First-principles data

When the etch step (*O)2SiF2 + H(g) → (*O)SiF2• + *OH (H• breaking the Si-O back bond, from the O side; once the site has reacted with 1 HF) on amorphous SiO2 with 4.1 OH per nm² (at a site with one Si that starts bonded to F at 1.57, F at 1.58, O at 1.60 and O at 1.61 Å, whose 1.61 Å bond breaks, 1.45 nm² cell) is calculated with r2SCAN+rVV10 (remark: one patch of a glass that a learned potential made; one site of one small amorphous model; the surface is metastable, as it has a lower form), the O-H distance at the transition state (a bond that the reaction forms) is 1.24 Å, the Si-O distance at the transition state (a bond that the reaction breaks) is 1.82 Å and the lower bound on the transition state's imaginary frequency is 1074 cm-1.